Computed values

NbCd2 intermetallic [P6/mmm, #191]; r2SCAN+rVV10; near-Fermi-level density of states (DOS, window half-width ≈ 0.2 eV) 0.889 states/eV per atom; mean Fermi velocity ⟨vF⟩ 2.453 10⁵ m/s
Mo5Sn intermetallic [Cmmm, #65]; r2SCAN+D3(BJ); near-Fermi-level density of states (DOS, window half-width ≈ 0.2 eV) 0.836 states/eV per atom
OsB (osmium monoboride) [P-6m2, #187]; optB88-vdW; near-Fermi-level density of states (DOS, window half-width ≈ 0.2 eV) 0.280 states/eV per atom; mean Fermi velocity ⟨vF⟩ 7.047 10⁵ m/s; free-carrier plasma energy averaged over all directions 6.238 eV; basal-plane Drude plasma energy ħω_p 6.839 eV; bare c-axis plasma frequency ωp,c 4.814 eV; (ρλ)_avg over directions 10.17 10⁻¹⁶ Ω m²
Ni3Si [Pm-3m], +2.25% shear strain between [110] and [001]; r²SCAN; near-Fermi-level density of states (DOS, window half-width ≈ 0.2 eV) 0.545 states/eV per atom; mean Fermi velocity ⟨vF⟩ 1.584 10⁵ m/s; elastic strain energy 2.440 meV/atom; τ_shear 3.362 GPa
niobium sulfide Nb2S [P4/nmm, #129]; r2SCAN+rVV10; near-Fermi-level density of states (DOS, window half-width ≈ 0.2 eV) 0.610 states/eV per atom
YScCu6 intermetallic [P4/mmm, #123]; r²SCAN; near-Fermi-level density of states (DOS, window half-width ≈ 0.2 eV) 0.563 states/eV per atom
Ga3Al2N3P2 [R3m, #160], on the lattice of Ga3Al2N3As2; LDA; near-Fermi-level density of states (DOS, window half-width ≈ 0.2 eV) 0.081 states/eV per atom
LaNb2Ru3 [P4/mmm], +1.6% biaxial strain in the (100) plane; r²SCAN; near-Fermi-level density of states (DOS, window half-width ≈ 0.2 eV) 0.622 states/eV per atom; elastic strain energy 9.634 meV/atom; mean biaxial stress (tension positive) 5.208 GPa
TiP-type zirconium monoarsenide [P63/mmc, #194]; SCAN+rVV10; near-Fermi-level density of states (DOS, window half-width ≈ 0.2 eV) 0.303 states/eV per atom
BaZn3 [P4/mmm]; r²SCAN; near-Fermi-level density of states (DOS, window half-width ≈ 0.2 eV) 0.545 states/eV per atom; free-carrier plasma energy averaged over all directions 5.827 eV; basal-plane Drude plasma energy ħω_p 6.593 eV; bare c-axis plasma frequency ωp,c 3.864 eV; (ρλ)_avg over directions 12.09 10⁻¹⁶ Ω m²; basal-plane ρλ 9.709 10⁻¹⁶ Ω m²
Ti2RhCuAl2 intermetallic [P-6m2, #187]; r2SCAN+SOC; near-Fermi-level density of states (DOS, window half-width ≈ 0.2 eV) 0.793 states/eV per atom
niobium vanadium molybdenum carbide Nb2VMoC4 [R3m, #160]; BEEF-vdW; near-Fermi-level density of states (DOS, window half-width ≈ 0.2 eV) 0.485 states/eV per atom
mercury gallium sulfide HgGaS2 [I4/mcm, #140]; PBEsol; near-Fermi-level density of states (DOS, window half-width ≈ 0.2 eV) 0.289 states/eV per atom; GH 17.02 GPa; VRH Young's modulus 45.04 GPa; C11 68.85 GPa; C12 37.37 GPa; C13 17.55 GPa
HfRuIrGa intermetallic [F-43m, #216], on the lattice of TiRuIrGa; r²SCAN; near-Fermi-level density of states (DOS, window half-width ≈ 0.2 eV) 0.059 states/eV per atom
Hf2SiN4 [P-3m1, #164], on the lattice of Hf2CN4; WC; near-Fermi-level density of states (DOS, window half-width ≈ 0.2 eV) 0.109 states/eV per atom
V4In2CO [P-3m1, #164]; SOGGA; near-Fermi-level density of states (DOS, window half-width ≈ 0.2 eV) 0.755 states/eV per atom
gold boride AuB3 [P-6m2, #187], on the lattice of IrB3; HSE06; near-Fermi-level density of states (DOS, window half-width ≈ 0.2 eV) 0.052 states/eV per atom
MoTeS4 [P2/m, #10], +3% biaxial strain in the (100) plane, other dimensions held; optB88-vdW; near-Fermi-level density of states (DOS, window half-width ≈ 0.2 eV) 0.316 states/eV per atom; spin polarization ratio near the Fermi energy 58.12 %; highest spin magnetic moment among all atomic sites 1.711 Bohr magnetons
hafnium tin nitride Hf2SnN [P63/mmc, #194], on the lattice of Hf2GeN; r²SCAN; near-Fermi-level density of states (DOS, window half-width ≈ 0.2 eV) 0.348 states/eV per atom
Y2SbO2 [I4/mmm, #139]; HSE06; near-Fermi-level density of states (DOS, window half-width ≈ 0.2 eV) 0.111 states/eV per atom
tantalum antimonide TaSb4 [C2/c, #15], on the lattice of VSb4; PBEsol; near-Fermi-level density of states (DOS, window half-width ≈ 0.2 eV) 0.446 states/eV per atom
Ru4PtAl5 [P4/mmm], on the lattice of Co4PtAl5; r2SCAN+rVV10; near-Fermi-level density of states (DOS, window half-width ≈ 0.2 eV) 0.480 states/eV per atom
AuInGa2 intermetallic [P4/mmm, #123]; vdW-DF2 (remark: doubtful: it relaxed to a cell whose proportions differ from the given one's by over 8%); near-Fermi-level density of states (DOS, window half-width ≈ 0.2 eV) 0.524 states/eV per atom; mean Fermi velocity ⟨vF⟩ 7.295 10⁵ m/s
HfMn3CuZn [R3m]; HSE06; near-Fermi-level density of states (DOS, window half-width ≈ 0.2 eV) 0.624 states/eV per atom